Calculated properties

## cubic BaF₂ (space group #225), cleavage on the (110) plane, fluorite phase, cleavage across a 2.19 Å interlayer gap, exposing barium and fluorine on each face
r²SCAN results
unrelaxed separation energy at an opening displacement of 1.05 Å: 0.639 J/m^2
unrelaxed separation energy at an opening displacement of 1.4 Å: 0.810 J/m^2
unrelaxed separation energy at an opening displacement of 1.9 Å: 0.964 J/m^2
unrelaxed separation energy at an opening displacement of 2.6 Å: 1.071 J/m^2
unrelaxed separation energy at an opening displacement of 3.6 Å: 1.127 J/m^2
ideal work of separation (rigid, fully separated): 1.152 J/m^2

## cubic RhAl (space group #221), cleavage on the (110) plane, both surfaces Rh–Al terminated, initial interplanar distance 2.10 Å at the cleavage plane
r²SCAN results
unrelaxed separation energy at an opening displacement of 0.15 Å: 0.146 J/m^2
unrelaxed separation energy at an opening displacement of 0.3 Å: 0.494 J/m^2
unrelaxed separation energy at an opening displacement of 0.45 Å: 0.935 J/m^2
unrelaxed separation energy at an opening displacement of 0.5 Å: 1.090 J/m^2
unrelaxed separation energy at an opening displacement of 0.6 Å: 1.397 J/m^2
unrelaxed separation energy at an opening displacement of 0.8 Å: 1.979 J/m^2

## cubic Al (space group #225), cleavage through a sheet of Be on Al sites in the (111) plane, 3.63 Be atoms/nm² (1 per 4 primitive surface cells), charge-neutral supercell, cleaved between atomic layers 2.30 Å apart
r²SCAN results
unrelaxed separation energy at an opening displacement of 0.25 Å: 0.176 J/m^2
unrelaxed separation energy at an opening displacement of 0.45 Å: 0.451 J/m^2
unrelaxed separation energy at an opening displacement of 0.51 Å: 0.540 J/m^2
unrelaxed separation energy at an opening displacement of 0.65 Å: 0.746 J/m^2
unrelaxed separation energy at an opening displacement of 0.9 Å: 1.074 J/m^2
unrelaxed separation energy at an opening displacement of 1.4 Å: 1.519 J/m^2

## SiC (space group P63mc), cleavage on the (10-11) plane, 4H polytype, cut between atomic planes 0.48 Å apart, with Si outermost on one side and C on the other
r²SCAN results
unrelaxed separation energy at an opening displacement of 0.15 Å: 0.286 J/m^2
unrelaxed separation energy at an opening displacement of 0.3 Å: 0.964 J/m^2
unrelaxed separation energy at an opening displacement of 0.45 Å: 1.844 J/m^2
unrelaxed separation energy at an opening displacement of 0.6 Å: 2.807 J/m^2
unrelaxed separation energy at an opening displacement of 0.8 Å: 4.092 J/m^2
unrelaxed separation energy at an opening displacement of 1.05 Å: 5.532 J/m^2

## cubic InSb (space group #216), cleavage on the (110) plane, both surfaces In–Sb terminated, initial interplanar distance 2.32 Å at the cleavage plane
r²SCAN results
unrelaxed separation energy at an opening displacement of 1.05 Å: 0.805 J/m^2
unrelaxed separation energy at an opening displacement of 1.4 Å: 1.068 J/m^2
unrelaxed separation energy at an opening displacement of 1.9 Å: 1.315 J/m^2
unrelaxed separation energy at an opening displacement of 2.6 Å: 1.501 J/m^2
unrelaxed separation energy at an opening displacement of 3.6 Å: 1.556 J/m^2
ideal work of separation (rigid, fully separated): 1.571 J/m^2

## MoP (space group P-6m2), cleavage on the (0001) plane, WC-type structure, cut between atomic planes 1.59 Å apart, with P outermost on one side and Mo on the other
r²SCAN results
unrelaxed separation energy at an opening displacement of 1.05 Å: 3.885 J/m^2
unrelaxed separation energy at an opening displacement of 1.4 Å: 4.699 J/m^2
unrelaxed separation energy at an opening displacement of 1.9 Å: 5.406 J/m^2
unrelaxed separation energy at an opening displacement of 2.6 Å: 5.963 J/m^2
unrelaxed separation energy at an opening displacement of 3.6 Å: 6.275 J/m^2
ideal work of separation (rigid, fully separated): 6.404 J/m^2

## hexagonal Co (space group #194), cleavage through a sheet of Ge on Co sites in the (0001) plane, 4.78 Ge atoms/nm² (1 per 4 primitive surface cells), charge-neutral supercell, cleaved between atomic layers 1.98 Å apart
GGA-PBEsol results
unrelaxed separation energy at an opening displacement of 0.25 Å: 0.381 J/m^2
unrelaxed separation energy at an opening displacement of 0.45 Å: 0.970 J/m^2
unrelaxed separation energy at an opening displacement of 0.51 Å: 1.161 J/m^2
unrelaxed separation energy at an opening displacement of 0.65 Å: 1.604 J/m^2
unrelaxed separation energy at an opening displacement of 0.9 Å: 2.323 J/m^2
unrelaxed separation energy at an opening displacement of 1.4 Å: 3.343 J/m^2

## cubic MgO (space group #225), cleavage on the (211) plane, both surfaces Mg–O terminated, initial interplanar distance 0.86 Å at the cleavage plane
r²SCAN results
unrelaxed separation energy at an opening displacement of 0.15 Å: 0.184 J/m^2
unrelaxed separation energy at an opening displacement of 0.3 Å: 0.642 J/m^2
unrelaxed separation energy at an opening displacement of 0.45 Å: 1.263 J/m^2
unrelaxed separation energy at an opening displacement of 0.6 Å: 1.969 J/m^2
unrelaxed separation energy at an opening displacement of 0.71 Å: 2.509 J/m^2
unrelaxed separation energy at an opening displacement of 0.8 Å: 2.951 J/m^2

## cubic Mo (space group #229), cleavage on the (100) plane, bulk interplanar distance at the cut d = 1.58 Å
r²SCAN results
remark: r2SCAN probably overstates the clean faces' magnetism
unrelaxed separation energy at an opening displacement of 0.15 Å: 0.175 J/m^2
unrelaxed separation energy at an opening displacement of 0.3 Å: 0.609 J/m^2
unrelaxed separation energy at an opening displacement of 0.45 Å: 1.179 J/m^2
unrelaxed separation energy at an opening displacement of 0.6 Å: 1.807 J/m^2
unrelaxed separation energy at an opening displacement of 0.68 Å: 2.154 J/m^2
unrelaxed separation energy at an opening displacement of 0.8 Å: 2.674 J/m^2

## tetragonal In (space group #139), cleavage on the (101) plane, body-centred tetragonal structure, cut between atomic planes 2.72 Å apart
r²SCAN results
remark: in r2SCAN the structure is unstable, or nearly so, even before it's strained
unrelaxed separation energy at an opening displacement of 0.15 Å: 0.018 J/m^2
unrelaxed separation energy at an opening displacement of 0.3 Å: 0.063 J/m^2
unrelaxed separation energy at an opening displacement of 0.45 Å: 0.123 J/m^2
unrelaxed separation energy at an opening displacement of 0.56 Å: 0.170 J/m^2
unrelaxed separation energy at an opening displacement of 0.6 Å: 0.187 J/m^2
unrelaxed separation energy at an opening displacement of 0.8 Å: 0.269 J/m^2

## cubic Cu (space group #225), cleavage through a sheet of Si on Cu sites in the (111) plane, 4.52 Si atoms/nm² (1 per 4 primitive surface cells), charge-neutral supercell, cleaved between atomic layers 2.06 Å apart
r²SCAN results
unrelaxed separation energy at an opening displacement of 0.25 Å: 0.281 J/m^2
unrelaxed separation energy at an opening displacement of 0.45 Å: 0.680 J/m^2
unrelaxed separation energy at an opening displacement of 0.65 Å: 1.087 J/m^2
unrelaxed separation energy at an opening displacement of 0.9 Å: 1.530 J/m^2
unrelaxed separation energy at an opening displacement of 1.4 Å: 2.146 J/m^2
unrelaxed separation energy at an opening displacement of 2.2 Å: 2.590 J/m^2

## Ru (space group Fm-3m), cleavage on the (100) plane, cut between atomic planes 1.89 Å apart
r²SCAN results
remark: r2SCAN probably overstates the clean faces' magnetism
unrelaxed separation energy at an opening displacement of 1.4 Å: 4.742 J/m^2
unrelaxed separation energy at an opening displacement of 1.9 Å: 5.732 J/m^2
unrelaxed separation energy at an opening displacement of 2.6 Å: 6.390 J/m^2
unrelaxed separation energy at an opening displacement of 3.6 Å: 6.687 J/m^2
ideal work of separation (rigid, fully separated): 6.771 J/m^2

## cubic CoAl (space group #221), cleavage on the (111) plane, cleavage between adjacent Al and Co planes spaced 0.81 Å apart
r²SCAN results
remark: r2SCAN probably overstates the clean faces' magnetism
unrelaxed separation energy at an opening displacement of 0.15 Å: 0.169 J/m^2
unrelaxed separation energy at an opening displacement of 0.3 Å: 0.580 J/m^2
unrelaxed separation energy at an opening displacement of 0.45 Å: 0.995 J/m^2
unrelaxed separation energy at an opening displacement of 0.6 Å: 1.513 J/m^2
unrelaxed separation energy at an opening displacement of 0.8 Å: 2.193 J/m^2
unrelaxed separation energy at an opening displacement of 1.05 Å: 2.960 J/m^2

## TiO2 (space group P42/mnm), cleavage on the (100) plane, rutile-type structure, cut between atomic planes 0.50 Å apart, with O outermost on both sides
r²SCAN results
unrelaxed separation energy at an opening displacement of 1.05 Å: 2.262 J/m^2
unrelaxed separation energy at an opening displacement of 1.4 Å: 2.783 J/m^2
unrelaxed separation energy at an opening displacement of 1.9 Å: 3.188 J/m^2
unrelaxed separation energy at an opening displacement of 2.6 Å: 3.423 J/m^2
unrelaxed separation energy at an opening displacement of 3.6 Å: 3.521 J/m^2
ideal work of separation (rigid, fully separated): 3.543 J/m^2

## Si (space group Fd-3m), cleavage through a sheet of Pb on Si sites in the (111) plane, 1.95 Pb per nm² or 1 per 4 primitive cells of the plane, neutral cell, cut between atomic planes 2.36 Å apart
r²SCAN results
unrelaxed separation energy at an opening displacement of 0.25 Å: 0.233 J/m^2
unrelaxed separation energy at an opening displacement of 0.45 Å: 0.600 J/m^2
unrelaxed separation energy at an opening displacement of 0.6 Å: 0.908 J/m^2
unrelaxed separation energy at an opening displacement of 0.65 Å: 1.012 J/m^2
unrelaxed separation energy at an opening displacement of 0.9 Å: 1.515 J/m^2
unrelaxed separation energy at an opening displacement of 1.4 Å: 2.344 J/m^2

## cubic RuAl (space group #221), cleavage on the (310) plane, both surfaces Ru–Al terminated, initial interplanar distance 0.94 Å at the cleavage plane
r²SCAN results
remark: r2SCAN probably overstates the clean faces' magnetism
unrelaxed separation energy at an opening displacement of 0.15 Å: 0.142 J/m^2
unrelaxed separation energy at an opening displacement of 0.3 Å: 0.496 J/m^2
unrelaxed separation energy at an opening displacement of 0.45 Å: 0.971 J/m^2
unrelaxed separation energy at an opening displacement of 0.6 Å: 1.496 J/m^2
unrelaxed separation energy at an opening displacement of 0.8 Å: 2.205 J/m^2
unrelaxed separation energy at an opening displacement of 1.05 Å: 3.031 J/m^2

## cubic Al₃Sc (space group #221), cleavage on the (100) plane, L12 structure, cut between atomic planes 2.04 Å apart, with Al and Sc outermost on one side and Al on the other
r²SCAN results
unrelaxed separation energy at an opening displacement of 1.05 Å: 1.771 J/m^2
unrelaxed separation energy at an opening displacement of 1.4 Å: 2.272 J/m^2
unrelaxed separation energy at an opening displacement of 1.9 Å: 2.633 J/m^2
unrelaxed separation energy at an opening displacement of 2.6 Å: 2.790 J/m^2
unrelaxed separation energy at an opening displacement of 3.6 Å: 2.873 J/m^2
ideal work of separation (rigid, fully separated): 2.921 J/m^2

## cubic CoSi₂ (space group #225), cleavage on the (111) plane, cubic fluorite phase, cleavage between two adjacent Si planes spaced 1.53 Å apart
r²SCAN results
unrelaxed separation energy at an opening displacement of 1.4 Å: 3.000 J/m^2
unrelaxed separation energy at an opening displacement of 1.9 Å: 3.231 J/m^2
unrelaxed separation energy at an opening displacement of 2.6 Å: 3.357 J/m^2
unrelaxed separation energy at an opening displacement of 3.6 Å: 3.435 J/m^2
ideal work of separation (rigid, fully separated): 3.464 J/m^2

## tetragonal TaAl₃ (space group #139), cleavage on the (001) plane, D022 structure, cut between atomic planes 2.12 Å apart, with Al outermost on one side and Ta and Al on the other
r²SCAN results
unrelaxed separation energy at an opening displacement of 1.05 Å: 2.587 J/m^2
unrelaxed separation energy at an opening displacement of 1.4 Å: 3.361 J/m^2
unrelaxed separation energy at an opening displacement of 1.9 Å: 4.045 J/m^2
unrelaxed separation energy at an opening displacement of 2.6 Å: 4.446 J/m^2
unrelaxed separation energy at an opening displacement of 3.6 Å: 4.608 J/m^2
ideal work of separation (rigid, fully separated): 4.655 J/m^2

## cubic Fe (space group #229), cleavage on the (100) plane, bulk interplanar distance at the cut d = 1.39 Å
GGA-PBEsol results
unrelaxed separation energy at an opening displacement of 0.15 Å: 0.162 J/m^2
unrelaxed separation energy at an opening displacement of 0.3 Å: 0.565 J/m^2
unrelaxed separation energy at an opening displacement of 0.45 Å: 1.106 J/m^2
unrelaxed separation energy at an opening displacement of 0.6 Å: 1.713 J/m^2
unrelaxed separation energy at an opening displacement of 0.8 Å: 2.526 J/m^2
unrelaxed separation energy at an opening displacement of 1.05 Å: 3.423 J/m^2

## trigonal SiO₂ (space group #152), cleavage on the (0001) plane, α-quartz form, split where the interplanar distance is 0.54 Å, O atoms topmost on each fracture face
r²SCAN results
unrelaxed separation energy at an opening displacement of 0.15 Å: 0.272 J/m^2
unrelaxed separation energy at an opening displacement of 0.3 Å: 0.915 J/m^2
unrelaxed separation energy at an opening displacement of 0.45 Å: 1.728 J/m^2
unrelaxed separation energy at an opening displacement of 0.5 Å: 2.012 J/m^2
unrelaxed separation energy at an opening displacement of 0.6 Å: 2.577 J/m^2
unrelaxed separation energy at an opening displacement of 0.8 Å: 3.637 J/m^2

## MgAl2O4 (space group Fd-3m), cleavage on the (311) plane, spinel structure, a cut that shares one atomic plane's atoms between the two sides, with O outermost on both sides
r²SCAN results
remark: this cut was chosen for its relaxed work, and a flat one may break fewer bonds
unrelaxed separation energy at an opening displacement of 1.05 Å: 3.324 J/m^2
unrelaxed separation energy at an opening displacement of 1.4 Å: 4.173 J/m^2
unrelaxed separation energy at an opening displacement of 1.9 Å: 4.940 J/m^2
unrelaxed separation energy at an opening displacement of 2.6 Å: 5.470 J/m^2
unrelaxed separation energy at an opening displacement of 3.6 Å: 5.694 J/m^2

## cubic C (space group #227), cleavage on the (100) plane, bulk interplanar distance at the cut d = 0.89 Å
r²SCAN results
unrelaxed separation energy at an opening displacement of 0.15 Å: 0.863 J/m^2
unrelaxed separation energy at an opening displacement of 0.3 Å: 3.055 J/m^2
unrelaxed separation energy at an opening displacement of 0.45 Å: 6.024 J/m^2
unrelaxed separation energy at an opening displacement of 0.56 Å: 8.431 J/m^2
unrelaxed separation energy at an opening displacement of 0.6 Å: 9.323 J/m^2
unrelaxed separation energy at an opening displacement of 0.8 Å: 12.849 J/m^2

## Ir (space group Fm-3m), cleavage on the (100) plane, cut between atomic planes 1.92 Å apart
r²SCAN results
unrelaxed separation energy at an opening displacement of 1.05 Å: 4.052 J/m^2
unrelaxed separation energy at an opening displacement of 1.4 Å: 5.050 J/m^2
unrelaxed separation energy at an opening displacement of 1.9 Å: 5.891 J/m^2
unrelaxed separation energy at an opening displacement of 2.6 Å: 6.393 J/m^2
unrelaxed separation energy at an opening displacement of 3.6 Å: 6.591 J/m^2
ideal work of separation (rigid, fully separated): 6.638 J/m^2

## NbAl3 (space group I4/mmm), cleavage on the (110) plane, D022 structure, cut between atomic planes 1.35 Å apart, with Al outermost on one side and Nb and Al on the other
r²SCAN results
remark: r2SCAN probably overstates the clean faces' magnetism
unrelaxed separation energy at an opening displacement of 1.05 Å: 2.702 J/m^2
unrelaxed separation energy at an opening displacement of 1.4 Å: 3.427 J/m^2
unrelaxed separation energy at an opening displacement of 1.9 Å: 4.000 J/m^2
unrelaxed separation energy at an opening displacement of 2.6 Å: 4.320 J/m^2
unrelaxed separation energy at an opening displacement of 3.6 Å: 4.472 J/m^2
ideal work of separation (rigid, fully separated): 4.539 J/m^2

## cubic NiSi₂ (space group #225), cleavage on the (111) plane, cubic fluorite phase, cleavage between two adjacent Si planes spaced 1.55 Å apart
r²SCAN results
unrelaxed separation energy at an opening displacement of 1.05 Å: 1.828 J/m^2
unrelaxed separation energy at an opening displacement of 1.4 Å: 2.058 J/m^2
unrelaxed separation energy at an opening displacement of 1.9 Å: 2.231 J/m^2
unrelaxed separation energy at an opening displacement of 2.6 Å: 2.340 J/m^2
unrelaxed separation energy at an opening displacement of 3.6 Å: 2.404 J/m^2
ideal work of separation (rigid, fully separated): 2.433 J/m^2

## Rh (space group Fm-3m), cleavage through a sheet of Be on Rh sites in the (111) plane, 4.0 Be per nm² or 1 per 4 primitive cells of the plane, neutral cell, cut between atomic planes 2.19 Å apart
r²SCAN results
ideal work of separation (rigid, fully separated): 4.628 J/m^2

## hexagonal WC (space group #187), cleavage on the (11-20) plane, WC-type, cleaved between atomic planes spaced 1.46 Å apart, both surfaces W/C-terminated
r²SCAN results
remark: r2SCAN probably overstates the clean faces' magnetism
unrelaxed separation energy at an opening displacement of 0.15 Å: 0.315 J/m^2
unrelaxed separation energy at an opening displacement of 0.3 Å: 1.073 J/m^2
unrelaxed separation energy at an opening displacement of 0.45 Å: 2.056 J/m^2
unrelaxed separation energy at an opening displacement of 0.55 Å: 2.760 J/m^2
unrelaxed separation energy at an opening displacement of 0.6 Å: 3.113 J/m^2
unrelaxed separation energy at an opening displacement of 0.8 Å: 4.468 J/m^2